Computed values

Ba2SnTiO6 in P4/mmm / optB88-vdW / electron effective mass 0.37 m_e
monoclinic GaInSSe in Pm, monoclinic / PBE+D3(BJ) / electron effective mass 0.12 m_e
monoclinic Zn3S2Se in Cm, monoclinic / SCAN / electron effective mass 0.17 m_e
monoclinic HfGe2TiO8 in C2/m, monoclinic, +2% biaxial strain in the (010) plane / GLLB-SC / electron effective mass 0.56 m_e
hexagonal ordered W0.5Mo0.5S2 in P-6m2, hexagonal, +5.4% shear strain between [1-100] and [0001] / GFN1-xTB (tight binding) (remark: doubtful: it relaxed to a cell whose proportions differ from the given one's by over 8%) / electron effective mass 0.85 m_e
6H-SiC in P6_3mc, hexagonal / GGA-PBEsol / electron effective mass 0.49 m_e [experimental value: electron mass 0.61 m_e (6H)]
BaSrTi2O6 in P4mm / rSCAN / electron effective mass 0.63 m_e
Pb2ZrSnO6 in Amm2, -2.25% biaxial strain in the (100) plane / GGA-PBEsol / electron effective mass 0.30 m_e
monoclinic Zn4S3O in Cm, monoclinic / PBEsol+D3 / electron effective mass 0.18 m_e
rhombohedral Sc2BiLaO6 in R32, rhombohedral / PBEsol+U / electron effective mass 0.49 m_e
trigonal Bi4Mg4SrBa in P-3m1, trigonal, +2.4% uniaxial strain along [1-100] / GGA-PBEsol (remark: doubtful: the gap is so narrow that the bands may be inverted) / electron effective mass 0.03 m_e
Ge2CO6 in C222 / GGA-PBEsol / electron effective mass 0.47 m_e
InAl3O6 in Cm, on the lattice of InGa3O6 / vdW-DF2 / electron effective mass 0.30 m_e
monoclinic NbTaSc2O8 in C2, monoclinic, on the lattice of Y2TaNbO8 / LAK / electron effective mass 1.83 m_e
orthorhombic ordered Zr0.25Ti0.75O2 in C222, orthorhombic, +1.5% uniaxial strain along [001] / GFN1-xTB (tight binding) (remark: doubtful) / electron effective mass 1.27 m_e
Ga6AsN5 in P31m, +1.6% biaxial strain in the (0001) plane / GGA-PBE / electron effective mass 0.10 m_e